DFT results

Cd₄FeOTeSe₃ in No. 1 / SCAN+rVV10 (remark: doubtful: it includes the strain energy of another functional's geometry) / Cd₄FeOSe₄–Cd₄FeOTe₄ mixing energy (I4̄ endmembers as reference): 4.773 meV atom⁻¹